We ran r2SCAN+rVV10 on Rb2KTaSe4 in No. 121 and found that its mean Bader basin volume V_Bader of Rb is 29.0 Å^3, its mean Bader basin volume V_Bader of K is 23.1 Å^3, its mean Bader basin volume V_Bader of Ta is 16.2 Å^3 and its mean Bader basin volume V_Bader of Se is 43.1 Å^3. We ran r2SCAN meta-GGA on Sr5Rh19P12 in No. 189 and found that its mean Bader basin volume V_Bader of Sr is 15.5 Å^3, its mean Bader basin volume V_Bader of Rh is 16.1 Å^3 and its mean Bader basin volume V_Bader of P is 14.5 Å^3. When C18H15F4IrNO in P-1 is calculated with r2SCAN+rVV10, the mean Bader basin volume V_Bader of N is 22.7 Å^3, the mean Bader basin volume V_Bader of H is 6.4 Å^3, the mean Bader basin volume V_Bader of Ir is 17.4 Å^3, the mean Bader basin volume V_Bader of C is 8.9 Å^3, the mean Bader basin volume V_Bader of O is 17.6 Å^3 and the mean Bader basin volume V_Bader of F is 15.2 Å^3. When La3Ni2Cu9 in No. 71 is calculated with r2SCAN meta-GGA, the mean Bader basin volume V_Bader of La is 20.8 Å^3, the mean Bader basin volume V_Bader of Ni is 14.3 Å^3 and the mean Bader basin volume V_Bader of Cu is 15.5 Å^3. When Ta5Co in No. 12 is calculated with r2SCAN meta-GGA, the mean Bader basin volume V_Bader of Ta is 17.2 Å^3 and the mean Bader basin volume V_Bader of Co is 15.4 Å^3. When AgMg5Se6 in No. 12 is calculated with r2SCAN meta-GGA, the mean Bader basin volume V_Bader of Ag is 18.0 Å^3, the mean Bader basin volume V_Bader of Mg is 6.1 Å^3 and the mean Bader basin volume V_Bader of Se is 33.4 Å^3. When SrCa3Ni in Pmn21 is calculated with r2SCAN+rVV10, the mean Bader basin volume V_Bader of Sr is 31.7 Å^3, the mean Bader basin volume V_Bader of Ca is 30.2 Å^3 and the mean Bader basin volume V_Bader of Ni is 61.1 Å^3. We ran r2SCAN+rVV10 on PtAuBi6 in No. 148 and found that its mean Bader basin volume V_Bader of Pt is 24.3 Å^3, its mean Bader basin volume V_Bader of Au is 26.0 Å^3 and its mean Bader basin volume V_Bader of Bi is 29.1 Å^3. When MgNiZn2 in I4/mmm is calculated with r2SCAN meta-GGA, the mean Bader basin volume V_Bader of Mg is 5.3 Å^3, the mean Bader basin volume V_Bader of Ni is 17.0 Å^3 and the mean Bader basin volume V_Bader of Zn is 16.0 Å^3. We ran r2SCAN meta-GGA on PdPt3 in No. 139 and found that its mean Bader basin volume V_Bader of Pd is 13.5 Å^3 and its mean Bader basin volume V_Bader of Pt is 15.7 Å^3. When CaFe3(CO3)4 in No. 146 is calculated with r2SCAN+U, the mean Bader basin volume V_Bader of Ca is 12.1 Å^3, the mean Bader basin volume V_Bader of Fe is 9.8 Å^3, the mean Bader basin volume V_Bader of C is 3.0 Å^3 and the mean Bader basin volume V_Bader of O is 13.2 Å^3. We ran r2SCAN meta-GGA on Sc2PtCuAl4 in No. 38 and found that its mean Bader basin volume V_Bader of Sc is 11.7 Å^3, its mean Bader basin volume V_Bader of Pt is 35.3 Å^3, its mean Bader basin volume V_Bader of Cu is 25.4 Å^3 and its mean Bader basin volume V_Bader of Al is 12.5 Å^3. When LaYRh4Si4 in No. 123 is calculated with r2SCAN meta-GGA, the mean Bader basin volume V_Bader of La is 20.2 Å^3, the mean Bader basin volume V_Bader of Y is 14.8 Å^3, the mean Bader basin volume V_Bader of Rh is 19.0 Å^3 and the mean Bader basin volume V_Bader of Si is 14.6 Å^3. When YMo2Ga4 in No. 139 is calculated with r2SCAN meta-GGA, the mean Bader basin volume V_Bader of Y is 15.0 Å^3, the mean Bader basin volume V_Bader of Mo is 17.5 Å^3 and the mean Bader basin volume V_Bader of Ga is 16.8 Å^3. When Ba2Au3ZnIn4 in No. 115 is calculated with r2SCAN meta-GGA, the mean Bader basin volume V_Bader of Ba is 27.6 Å^3, the mean Bader basin volume V_Bader of Au is 29.9 Å^3, the mean Bader basin volume V_Bader of Zn is 21.1 Å^3 and the mean Bader basin volume V_Bader of In is 23.9 Å^3. When Sr3Al2P4 in No. 15 is calculated with r2SCAN meta-GGA, the mean Bader basin volume V_Bader of Sr is 19.8 Å^3, the mean Bader basin volume V_Bader of Al is 6.6 Å^3 and the mean Bader basin volume V_Bader of P is 38.0 Å^3.